Within DFT-LDA, a sheet of SnSSe (remark: doubtful) is found to have a CBM depth below vacuum of 5.30 eV.
Within DFT (PBEsol), a two-dimensional (2D) nanosheet of MnBi2S2Te2 (remark: doubtful) is found to have a CBM depth below vacuum of 3.98 eV.
Within DFT-LDA, a sheet of ScSbSe2Te (+2% biaxial strain in its plane) (remark: doubtful) is found to have a CBM depth below vacuum of 4.43 eV.
A two-dimensional (2D) nanosheet of ordered Sb2S1.5Se0.5Te (+2.4% uniaxial strain in its plane, at right angles to a shortest lattice vector, other dimensions held) was studied in HSE06@PBE (remark: doubtful), where its CBM depth below vacuum equals 4.43 eV.
Within HSE06@PBE, a sheet of Sb2Te3 (+1% biaxial strain in its plane) is found to have a CBM depth below vacuum of 4.09 eV.
Within hybrid DFT (HSE06), a sheet of PbSnO2 (+1.5% uniaxial strain along a shortest lattice vector) (remark: doubtful) is found to have a CBM depth below vacuum of 3.01 eV.
Within DFT (r2SCAN), a two-dimensional (2D) nanosheet of ordered WTe1.5S0.5 (+1.5% biaxial strain in its plane) (remark: doubtful) is found to have a CBM depth below vacuum of 4.02 eV.
Within PBE0@PBE, a two-dimensional (2D) nanosheet of SnZnSe2 (remark: doubtful) is found to have a CBM depth below vacuum of 4.32 eV.
A two-dimensional (2D) nanosheet of NiTiO2Br2 was studied in DFT (PBEsol) (remark: doubtful), where its CBM depth below vacuum equals 5.79 eV.
Within DFT (PBEsol), a two-dimensional (2D) nanosheet of ordered MoS1.5Se0.5 (remark: doubtful) is found to have a CBM depth below vacuum of 4.27 eV.
Within DFT (PBEsol), a sheet of ScBiSb2S6 (remark: doubtful) is found to have a CBM depth below vacuum of 5.22 eV.
A two-dimensional (2D) nanosheet of ZnGeBr6 was studied in HSE06@PBE, where its CBM depth below vacuum equals 5.14 eV.
Within revTPSS, a sheet of HfTiS2Se2 is found to have a CBM depth below vacuum of 5.46 eV.
A two-dimensional (2D) nanosheet of GeBiSbTe4 (+3% biaxial strain in its plane) was studied in DFT (PBEsol) (remark: doubtful), where its CBM depth below vacuum equals 4.74 eV.
A two-dimensional (2D) nanosheet of H3OCl was studied in hybrid DFT (HSE06), where its CBM depth below vacuum equals 1.75 eV.
A sheet of ZrBr2 (on the lattice of ZrI2) was studied in DFT (r2SCAN), where its CBM depth below vacuum equals 4.05 eV.